Formula; System; Method; Remark; E_b(H) referenced to H interstitial 2.1 Å inside a-Al₂O₃, bound > 0, E_F = E_V of a-Al₂O₃ [eV]
V_O + H near the interface of a-Al₂O₃ on a-SiO₂; z = 2.1 Å into amorphous Al₂O₃, with z = 0 at interface 1; HSE; "one site in one model; an unsure charge correction; a lower structure may be missing; the passivant doesn't stay bonded at the defect; its depth differs with its charge; not checked against measurements"; -0.67